Calculated properties

At the DFT (r2SCAN) level, cubic K₃CeF₈ in Pm3̄m shows an above-plasmon transparency window width of 0.00 eV.